Simulation summary

| Formula | Case | Functional | Remark | log10 of the reaction rate per free site in s⁻¹ from the gas at 1 Torr and 100 °C | log10 of the reaction rate per free site in s⁻¹ from the gas at 1 Torr and 200 °C | log10 of the reaction rate per free site in s⁻¹ from the gas at 1 Torr and 300 °C | log10 of the reaction rate per free site in s⁻¹ from the gas at 1 Torr and 400 °C | log10(k/s⁻¹) from the adsorbed state at 100 °C | log10(k/s⁻¹) from the adsorbed state at 200 °C |
|---|---|---|---|---|---|---|---|---|---|
| α-cristobalite SiO2(101) with 4.9 single silanols per nm² | reaction O-Hf(C5H5)(NMe2)2* + H2S → O-Hf(C5H5)(NMe2)(SH)* + HNMe2 (co-reactant's ligand exchange; following O-H* + HfCp(NMe2)3 → O-Hf(C5H5)(NMe2)2* + HNMe2; the grafted Hf is bonded to one O of the surface), 1.63 nm² cell | transition-state theory on rev-vdW-DF2//r2SCAN+rVV10 | r2SCAN+rVV10 missed its lab check on barriers; a lower path may exist | -1.1 | -0.3 | 0.3 | 0.7 | 4.3 | 6.1 |